Computed values

Q: What does PBE0-D3(BJ)/SMD//B3LYP-D4 give for the B-O bond-breaking step in the acid hydrolysis of borosilicate glass by aqueous H$_3$O⁺ (cluster model B(OH)$_2$-OSi(OH)$_3$) (4 additional explicit water molecules, 1 M etchant, associative mechanism) (remark: this method missed its lab check; the change with temperature is unreliable; probably too high, as the hydronium must stay beside the bond)?
A: The log10 of the Eyring rate per bond in s⁻¹ (80 °C, 1 mol/L of etchant) is 2.1 and the log10 of the Eyring rate per bond in s⁻¹ (160 °C, 1 mol/L of etchant) is 2.1.

Q: What does PBE0-D3(BJ)/SMD//B3LYP-D4 give for the splitting of In(OH)$_2$(H$_2$O)-OIn(OH)$_2$(H$_2$O) (model cluster for In$_2$O$_3$) at its In–O bond by aqueous HF with two etchant molecules taking part (3 extra explicit H2O, [preassociated etchant] = 1 M, via initial coordination of the entering group to the metal) (remark: this method missed its lab check; the change with temperature is unreliable; the metal has fewer neighbors than in many solids, so may react far more easily than its film; the metal may hold too few waters; ωB97M-V's barriers on metals are below measured ones; forms with a further bridge, which can be much lower, were left out)?
A: The log10 of the Eyring rate per bond in s⁻¹ (80 °C, 1 mol/L of preassociated etchant) is 7.5.